First-principles data

Calculations on YbMgSi in Pnma, No. 62 with HSE03 yield a density of states within about 0.4 eV of the Fermi level of 0.162 states/eV per atom.

With HSE06 hybrid DFT, we obtain for NbCoP(010) surface in Pnma, No. 62 (3.6 Å film) (remark: doubtful: it includes the strain energy of another functional's geometry) a surface energy of 2.64 J/m2.

With HSE06 hybrid DFT, we obtain for the (311) surface of Po in Pm-3m (11.9 Å film) a theoretical band gap of 0.00 eV. In experiments on bulk Po (Pm-3m), the band gap is 0 eV (metallic, no gap).

Calculations on Nb9Pd25Ge2 in C2 (far pair) with r²SCAN+rVV10 yield a density of states within about 0.4 eV of the Fermi level of 0.563 states/eV per atom and an interaction energy of the pair (negative for attraction) of 0.941 eV.

With MS1, we obtain for P at the C position (next to 6 Hf) in Hf<sub>2</sub>Nb<sub>2</sub>WC<sub>5</sub> in R3m, No. 160 (1 in 20) (remark: doubtful: it includes the strain energy of another functional's geometry) a substitution energy of 1.26 eV.

With HSE06 hybrid DFT, we obtain for Ag9Cu in Pmmm a density of states within about 0.2 eV of the Fermi level of 0.230 states/eV per atom.

Calculations on Ge substituting for P in NaScP2S6 in Fdd2 (25% Ge) with r2SCAN meta-GGA yield a lattice constant a of 8.212 Å, a lattice constant b of 11.37 Å, a lattice constant c of 21.99 Å, a mean distance from the doped site to its 4 nearest neighbours of 2.247 Å and a change in volume per atom of 1.086 %.

Calculations on Y<sub>2</sub>Fe<sub>2</sub>CSn<sub>2</sub> in C2/m, No. 12 with DFT (PBEsol) yield an elastic Debye temperature of 331.3 K.

With MVS, we obtain for monoclinic samarium orthoniobate(010) surface (5.5 Å film) an electron affinity of 6.06 eV.

With HSE06 hybrid DFT, we obtain for Ir<sub>4</sub>CuAuZn<sub>6</sub> in C2/m, No. 12 a density of states within about 0.4 eV of the Fermi level of 0.159 states/eV per atom, a shear modulus (Hill average) of 82.95 GPa, a Young's modulus (Hill average) of 216.5 GPa, a highest zone-centre vibration of the computed cell of 248.4 cm⁻¹, a Poisson's ratio (Hill average) of 0.305 and a longitudinal speed of sound in a polycrystal of 4.559 km/s.

Calculations on Y<sub>2</sub>NiIn in P4/mmm, No. 123 with r2SCAN meta-GGA yield a volume of 22.9 Å³/atom.

With DFT-LDA, we obtain for Hf at the Y position in YRhZn<sub>4</sub> in F-43m, No. 216 (1 in 4) (remark: doubtful) a net spin moment of the cell of 0.002 μB and a largest spin moment on one atom of 0.000 μB.

Calculations on Th<sub>2</sub>Ge in I4/mcm, No. 140 with r2SCAN meta-GGA yield a volume of 28.0 Å³/atom.

With DFT (PBEsol), we obtain for WPt<sub>12</sub>Cu<sub>3</sub> in P4/mmm, No. 123 a bulk modulus of 269 GPa.

With PET-OMat-S (machine-learned potential), we obtain for Cu<sub>2</sub>HPS<sub>4</sub> in P1, No. 1 a shear modulus (Hill average) of 26.64 GPa, a Young's modulus (Hill average) of 66.61 GPa, a highest zone-centre vibration of the computed cell of 2373 cm⁻¹, a Poisson's ratio (Hill average) of 0.250, a longitudinal speed of sound in a polycrystal of 4.793 km/s and a transverse speed of sound in a polycrystal of 2.766 km/s.

With DFT (PBEsol), we obtain for V2Se3 in P21/m (remark: without LO-TO splitting) a highest zone-center phonon of 361 cm-1.